Computed values

When Mn(SO4)2 [P-1] is calculated with r2SCAN+U+rVV10, the compression modulus is 40 GPa.
We ran r2SCAN meta-GGA on VMn<sub>2</sub>CoIr<sub>2</sub>Ga<sub>2</sub> [P-4m2, #115] and found that its principal component of the electric field gradient at the vanadium site is -0.11 ×10²¹ V/m², its V quadrupolar coupling constant C<sub>Q</sub> (absolute value) is 0.135 MHz and its highest pure quadrupole resonance frequency of vanadium is 0.029 MHz.
When UHg2CsI6 [R-3] is calculated with r2SCAN+U, the principal component of the electric field gradient at the mercury site is 1.91 ×10²¹ V/m² and the quadrupole asymmetry parameter for mercury is 0.00.
We ran r2SCAN meta-GGA on Ti<sub>3</sub>Ta<sub>3</sub>Sn<sub>2</sub> [R32, #155] and found that its asymptotic Curie temperature is 84 K.
We ran r2SCAN with spin–orbit coupling on FeNiIr<sub>2</sub> [C2/m, #12] and found that its m<sub>orb</sub>(Fe) for M ∥ [1 0 0.87] is 0.085 μ_B, its m<sub>orb</sub>(Ni) for M ∥ [1 0 0.87] is 0.036 μ_B, its m<sub>orb</sub>(Fe) for M ∥ [−0.17 0 1] is 0.077 μ_B and its m<sub>orb</sub>(Ni) for M ∥ [−0.17 0 1] is -0.005 μ_B.
When GeIrTe [P2<sub>1</sub>/c, #14] is calculated with HSE06 with spin–orbit coupling, the smallest principal value of intrinsic σ/τ at 600 K is 1.4e-05 ×10¹⁸ per Ω m s.
We ran HSE06 with spin–orbit coupling on electron carriers in α-GeTe and found that its maximum PF/τ at 300 K is 50 ×10¹⁰ W/(m K² s), its maximum PF/τ at 600 K is 170 ×10¹⁰ W/(m K² s) and its maximum PF/τ at 900 K is 330 ×10¹⁰ W/(m K² s).
We ran r2SCAN meta-GGA on Ti<sub>4</sub>NiIr<sub>3</sub> [I4/mmm, #139] and found that its A^U is 2.2.
We ran r2SCAN+rVV10 on Ba<sub>2</sub>Ir<sub>2</sub>SnSi [P4mm, #99] and found that its convex hull distance ΔE<sub>hull</sub> is 114 meV/atom, its E<sub>coh</sub> per atom is 5.29 eV atom⁻¹, its N(E<sub>F</sub>) is 0.43 per eV per atom, its unrenormalized Sommerfeld coefficient γ<sub>0</sub> is 6.06 mJ/(mol K²) and its crystallographic density D<sub>x</sub> is 7.62 g/cm^3.
We ran r2SCAN+rVV10 with HSE06 band edges on Cmcm LaRh(111) on R3m GeTe(11-20) (remark: this method failed a lab check: a barrier's change between two metals on one substrate) and found that its hole injection barrier is -0.09 eV.
When Cs<sub>2</sub>LiNbS<sub>4</sub> [P-1, #2] is calculated with r2SCAN+rVV10 and r2SCAN, the polaronic electron mass is 8.0 m0.
We ran r2SCAN+rVV10 with HSE06 band edges on W-site Ta (TaW) in WO(P<sub>2</sub>O<sub>7</sub>) [C2/m, #12] (in the growth that favours it most) and found that its formation energy ΔE<sub>f</sub> with the Fermi level at the center of the bandgap is 1.64 eV.
We ran r2SCAN meta-GGA on Ca<sub>5</sub>Ge<sub>2</sub>Bi [I4/mcm, #140] and found that its average volume per atom is 29 Å³ per atom.
We ran HSE06 hybrid DFT on a Ge vacancy neighboring a Ge vacancy (VGe–VGe) in diamond-cubic Ge and found that its E<sub>bind</sub> (V<sub>Ge</sub> (q = -1) + V<sub>Ge</sub> (q = -1) -> (V<sub>Ge</sub>–V<sub>Ge</sub>) (q = -2), > 0 is attractive) is 1.45 eV, its E<sub>bind</sub> (V<sub>Ge</sub> (q = -2) + V<sub>Ge</sub> (q = -1) -> (V<sub>Ge</sub>–V<sub>Ge</sub>) (q = -3), > 0 is attractive) is 1.33 eV and its E<sub>bind</sub> (V<sub>Ge</sub> (q = -2) + V<sub>Ge</sub> (q = -2) -> (V<sub>Ge</sub>–V<sub>Ge</sub>) (q = -4), > 0 is attractive) is 1.01 eV.
We ran HSE06 hybrid DFT on Cl on O's site next to Sr on Zr's site in monoclinic ZrO2 [P21/c] (remark: Cl_O–Sr_Zr(+1) is lower with its parts further apart; Cl_O–Sr_Zr(+2) is lower with its parts further apart) and found that its metastable (2+/+) double donor level above the valence band is 0.51 eV and its metastable (2+/+) double donor level below the conduction band is 4.78 eV.
When SrNiP [P6<sub>3</sub>/mmc, #194] is calculated with r2SCAN meta-GGA, the visible light transmittance of a 10 nm film is 47 %.
We ran HSE06 hybrid DFT on Br-site O (OBr) in K<sub>2</sub>SeBr<sub>6</sub> [P4/mnc, #128] (site 4e at 0 0 0.24) and found that its (+/-) transition level above the valence band is 0.79 eV and its (+/-) transition level below the conduction band is 1.68 eV.
We ran r2SCAN with HSE06 band edges on interstitial Al (Al<sub>i</sub>) in GaAl<sub>2</sub>N<sub>3</sub> [Cm, #8] (in the growth that favours it most) and found that its defect formation energy at the valence band maximum (q = +3) is -0.12 eV, its defect formation energy at the valence band maximum (q = +2) is 2.76 eV, its defect formation energy at the valence band maximum (q = +1) is 5.18 eV and its defect formation energy at the valence band maximum (q = -1) is 13.80 eV.
When MgZr<sub>2</sub>C [R3m, #160] is calculated with r2SCAN meta-GGA, the (ρλ)_max (worst transport axis) is 64.3 ×10⁻¹⁶ Ω m².
When TaMn<sub>2</sub>Co<sub>3</sub> [Cmmm, #65] is calculated with r2SCAN with spin–orbit coupling, the orbital moment μ<sub>L</sub> of Ta for b-axis magnetisation is 0.003 μ_B and the orbital magnetic moment of tantalum with spins along c is -0.005 μ_B.
When Hf-site Nb (NbHf) in Y<sub>2</sub>Hf<sub>2</sub>O<sub>5</sub>Se<sub>2</sub> [I4/mmm, #139] (in the growth that favours it most) is calculated with r2SCAN with HSE06 band edges (remark: further charges may be stable), the defect formation energy at the valence band maximum (q = +1) is -0.56 eV, the defect formation energy at the valence band maximum (q = 0) is 1.08 eV, the defect formation energy at the valence band maximum (q = -1) is 3.68 eV and the defect formation energy at the valence band maximum (q = -3) is 10.83 eV.
When Pt<sub>2</sub>MnSi [Cmcm, #63] is calculated with r2SCAN meta-GGA, the principal component of the electric field gradient at the platinum site is 15.0 ×10²¹ V/m² and the quadrupole asymmetry parameter for platinum is 0.30.
We ran r2SCAN meta-GGA on Au-197 Moessbauer spectrometry of ZnNiAu<sub>2</sub>O<sub>6</sub> [C2/c, #15] and found that its electric quadrupole splitting at the gold nucleus is 0.77 mm/s, its principal component of the electric field gradient at the gold site is 6.92 ×10²¹ V/m² and its quadrupole asymmetry parameter for gold is 0.53.
When La<sub>4</sub>Ir<sub>2</sub>Sb [Cmcm, #63] is calculated with r2SCAN meta-GGA, the ω<sub>p</sub> is 1.62 eV, the rms Fermi velocity ⟨v_F²⟩^(1/2) is 1.89 ×10⁵ m/s, the ρ<sub>0</sub> × λ is 39.3 ×10⁻¹⁶ Ω m², the ω<sub>p</sub>,min is 1.13 eV, the largest principal plasma frequency is 2.16 eV and the ρλ along the most favorable axis is 23.4 ×10⁻¹⁶ Ω m².
We ran r2SCAN meta-GGA on Mg2FeO3 [P-1] and found that its Neel temperature is 159 K, its magnetic transition temperature (MFA) is 323 K, its asymptotic Curie temperature is 37 K, its width of the magnon spectrum is 66 meV, its maximum spin-wave velocity is 13 km/s and its lowest spin-wave speed c<sub>min</sub> is 1.3 km/s.
When VSbO5 [C2/c] (at 600 K) is calculated with r2SCAN meta-GGA, the wavenumber below which modes carry 50% of the heat in a polycrystal with 100 nm grains is 89 cm-1 and the wavenumber below which modes carry 90% of the heat in a polycrystal with 100 nm grains is 305 cm-1.
We ran r2SCAN+rVV10 on the orthorhombic BaSiN<sub>2</sub>(010)/cubic Cu<sub>3</sub>NbS<sub>4</sub>(110) interface and found that its work of separation is 0.79 J m⁻² and its interface dipole potential step ΔV is -4.24 eV.
When Sb on Zr's site in HfZrO4 [P21] is calculated with DD-RSH-CAM, the (+/-) transition level above the valence band is 4.00 eV and the (+/-) transition level below the conduction band is 2.76 eV.
When Mn on Na's site in KNaS [Pnma] (in the growth that favours it most) is calculated with r2SCAN with HSE06 band edges (remark: further charges may be stable), the formation energy ΔE<sub>f</sub> with the Fermi level at the center of the bandgap is 0.08 eV.
We ran r2SCAN with spin–orbit coupling on 2H-WS<sub>2</sub> [P6<sub>3</sub>/mmc, #194] (remark: The undoped crystal's own electrons and holes change the coefficient by 10 μV/K or more up to 10¹⁸ per cm³ at 900 K, and the second set's often at heavier doping and lower temperature too. Those values hang on the gap, and on giving electrons and holes the same relaxation time. r2SCAN usually makes a gap too narrow. HSE06 gives these bands a gap of 1.60 eV) and found that its intrinsic Seebeck coefficient at 600 K is -107 μV/K.
When SrCuSi4O10 [P4/ncc] (at 300 K) is calculated with r2SCAN meta-GGA, the κ<sub>L</sub> along a in a single 100 nm grain is 2.1 W/(m·K), the intragrain lattice thermal conductivity along b for a grain size of 100 nm is 2.1 W/(m·K) and the intragranular κ<sub>lat</sub> along the c axis (grain size 100 nm) is 1.0 W/(m·K).
When Mn3Al9Si [P63/mmc] is calculated with r2SCAN with spin–orbit coupling, the orbital magnetic moment of manganese with spins along c is 0.017 μ_B and the orbital moment per Mn atom (M ∥ a) is 0.021 μ_B.